First-principles data

At the HSE06 level, O_i defect in a TiN(001)/a-Al2O3/TiN(001) capacitor stack with an added O areal density of 5.2 nm⁻² (3.6 Å from the electrode's outer plane at interface 1, in the amorphous Al2O3, 8.6×10¹³ per cm²) (remark: one site in one model; includes another atom's leaving its site) shows a number of electrons donated to the metal gate by the defect, Bader partitioning of -0.78, a shortest interatomic distance from the O atom to a bonded neighbor, Al of 1.790 Å and a net atomic charge of O from Bader analysis of -1.70 e.
According to PBEsol, interstitial-type B defect in an electrode/dielectric/electrode stack of Ru(0001) and amorphous Al2O3 (1.5 Å from the electrode's outer plane at interface 1, 10.5×10¹³ per cm²) (remark: one site in one model) has a number of electrons donated to the metal gate by the defect, Bader partitioning of 0.84 and a net atomic charge of B from Bader analysis of 1.46 e.